First-principles data

Compound; Space group; Case; Method; Principal EFG component V_zz at Sb [10²¹ V/m²]; Antimony quadrupole asymmetry parameter; ¹²¹Sb quadrupole coupling constant [MHz]; max ν_NQR(¹²¹Sb) [MHz]
TiSbTe2; P-3m1; element: Sb; r2SCAN+rVV10; -3.97; 0.00; 52.10; 15.6